r²SCAN gives Sr₀.₈B₀.₂O₁.₁ in contact with GaN (remark: a learned potential made the glass) a mass density of the insulator of 4.084 g/cm³ and an ε∞ of the gate dielectric of 3.065.
r²SCAN with HSE06 band edges gives interstitial N in spinel Sn3N4 (Fd-3m) (in equilibrium with the phases into which the crystal would decompose) (remark: further charges may be stable) a formation energy at the VBM for charge state +3 of 0.33 eV and a formation energy at the VBM for charge state +2 of 1.08 eV.
r²SCAN predicts that Pd₂Au (C2/c) has a C66 of 16.8 GPa, a C15 of -3.9 GPa and a C25 of 1.7 GPa.
r²SCAN+U gives K₂AgCoF₆ (C2/m) a calculated Eg of 0.6 eV.
r²SCAN gives BaCuO₂(O₂) (P1̄) (at 300 K) a heat-capacity-weighted mean anharmonic linewidth relative to frequency (%) of 2.5.
r²SCAN predicts that Y₈C₅ (C2/m) has an Y 4d partial density of states at the Fermi level per eV per Y atom of 0.15 and a C 2p partial density of states at the Fermi level per eV per C atom of 0.034.
r²SCAN+rVV10 gives LiHg2GaCl4 (Fddd) a zz component of the Hg electric-field-gradient tensor in its principal axis system of 1.23 ×10²¹ V/m² and a (Vxx − Vyy)/Vzz at the Hg site of 0.57.
r²SCAN gives Na₂HgO₂ (I4/mmm) a Hg quadrupolar coupling constant CQ (absolute value) of 734 MHz and a max. NQR freq. (Hg) of 367 MHz.
r²SCAN + spin-orbit coupling predicts that V2Te (P4/nmm) has a Te orbital magnetic moment (spin quantization axis along c) of 0.005 μB and a Te orbital magnetic moment (spin quantization axis along a) of 0.002 μB.
r²SCAN + spin-orbit coupling predicts that Mn6CoRu5 (Immm) has an anisotropy constant K of 0.092 MJ/m³ and a magnetic anisotropy energy (MAE) of 0.013 meV per magnetic atom.
r²SCAN gives HfPd deposited on SiO₂ (remark: a learned potential made the glass) an unrelaxed Wad of 1.805 J m-2.
r²SCAN+U gives WOF₃ (P2₁2₁2₁) a F rms displacement from equilibrium along a, ⟨u_a²⟩^(1/2), at 298 K of 0.122 Å, a F rms displacement from equilibrium along b, ⟨u_b²⟩^(1/2), at 298 K of 0.120 Å and a root mean square atomic displacement (F, ∥ c, 298 K) of 0.118 Å.
r²SCAN predicts that YMg₁₄Fe (Amm2) has a zz component of the Fe electric-field-gradient tensor in its principal axis system of -3.85 ×10²¹ V/m² and a (Vxx − Vyy)/Vzz at the Fe site of 0.03.
r²SCAN with HSE06 band edges predicts that a substitutional ruthenium impurity at the titanium site in rutile TiO₂ (P4₂/mnm) has a zero-phonon energy for hole capture at a centre of charge 0 of 1.72 eV, a reorganization energy for hole capture by the q = 0 defect of 0.81 eV, an average vibrational quantum for hole capture by a center of charge 0 of 73 meV, a HR factor S, lower limit (h⁺ capture, charge state 0) of 11.1, a ΔEb (classical, nonradiative hole capture, q = 0) of 0.25 eV and a luminescence band maximum for radiative capture of a hole by the defect with charge 0 of 0.91 eV.
r²SCAN+rVV10 and r²SCAN predicts that ZnIn₂Te₃S (P1) has a polaron effective mass mp* (holes) of 0.52 m0.
r²SCAN with HSE06 band edges predicts that a substitutional sulfur impurity at the nitrogen site in Ba₂VN₃ (Cmce) (site 8f at 0 0.1 0.37, in the growth that favours it most) (remark: further charges may be stable) has a ΔHf (EF = E_VBM + Eg/2) of 0.97 eV.
r²SCAN+rVV10 gives R3m Sb2TeSe2(0001) on I4/mmm SrO2(001) an interface dipole Δ of 0.14 eV.
r²SCAN predicts that Nb₂PtGa (Pmmm) has a zz component of the Pt electric-field-gradient tensor in its principal axis system of -16.4 ×10²¹ V/m² and a (Vxx − Vyy)/Vzz at the Pt site of 0.86.
r²SCAN+rVV10 gives the BiITe/BiI₃ vdW heterojunction an interface dipole Δ of 0.027 eV.
HSE06 with a spin-orbit shift gives Bi2Te2S on ZrS3 a calculated band gap of ZrS₃ of 2.013 eV and a calculated band gap of Bi₂Te₂S of 0.576 eV.
r²SCAN + spin-orbit coupling gives Mn₂Ni₃Ge (R3̄m) a Mn orbital magnetic moment (spin quantization axis along c) of 0.014 μB and a Mn orbital magnetic moment (spin quantization axis along a) of 0.013 μB.
r²SCAN predicts that Y4Pd2O (I4/mmm) has a bulk resistivity times mean free path along the axis where the product is largest of 100 ×10⁻¹⁶ Ω m².
r²SCAN predicts that the 197Au Mössbauer effect in Pt₃Cu₂Au (P3̄m1) has an Au quadrupole splitting of 0.27 mm/s, a zz component of the Au electric-field-gradient tensor in its principal axis system of 2.52 ×10²¹ V/m² and a (Vxx − Vyy)/Vzz at the Au site of 0.00.
r²SCAN predicts that Ba₄MgGa₃ (Pmm2) has a zz component of the Mg electric-field-gradient tensor in its principal axis system of -2.49 ×10²¹ V/m², a (Vxx − Vyy)/Vzz at the Mg site of 0.17, a Mg quadrupolar coupling constant CQ (absolute value) of 12.0 MHz and a max. NQR freq. (Mg) of 3.57 MHz.
r²SCAN with HSE06 band edges predicts that the fluorine self-interstitial in DyOF (R3̄m) (in the growth that favours it most) has a formation energy at the VBM for charge state +3 of -0.93 eV and a formation energy at the VBM for charge state +1 of 0.53 eV.
r²SCAN gives V₄MnIr₅ (P4/mmm) a magnetisation μ0M of 0.25 T and a spin polarization P at the Fermi energy of 5 %.
r²SCAN+rVV10 with HSE06 band edges predicts that a β-Mo₂N (001)/rhombohedral Sb₂TeSe₂ (0001) stack (remark: this method failed a lab check: a barrier's change between two metals on one substrate) has an n-SBH of 0.22 eV and a p-SBH of 0.12 eV.
r²SCAN+rVV10 gives La2Zn2I (R-3m) an abs(m_spin) on La (SOC) of 0.16 μB.
r²SCAN+rVV10 predicts that monoclinic Ni₃Sn₄ (100) on top of tetragonal Cu₂ZnGeS₄ (001) has an interface dipole Δ of 0.04 eV.
r²SCAN predicts that the 197Au Mössbauer effect in LaYAuZn (P4mm) has an Au quadrupole splitting of -1.10 mm/s, a zz component of the Au electric-field-gradient tensor in its principal axis system of -10.3 ×10²¹ V/m² and a (Vxx − Vyy)/Vzz at the Au site of 0.00.
r²SCAN shifted to the HSE06 gap predicts that La₄O₄Te₃ (Amm2) has a refractive index at a wavelength of 589 nm of 2.69.
r²SCAN gives SrTaO₂N (Cc) a Sr rms displacement from equilibrium along a, ⟨u_a²⟩^(1/2), at 298 K of 0.087 Å, a Sr rms displacement from equilibrium along b, ⟨u_b²⟩^(1/2), at 298 K of 0.080 Å, a root mean square atomic displacement (Sr, ∥ c, 298 K) of 0.086 Å, a Ta rms displacement from equilibrium along a, ⟨u_a²⟩^(1/2), at 298 K of 0.052 Å, a Ta rms displacement from equilibrium along b, ⟨u_b²⟩^(1/2), at 298 K of 0.054 Å and a root mean square atomic displacement (Ta, ∥ c, 298 K) of 0.054 Å.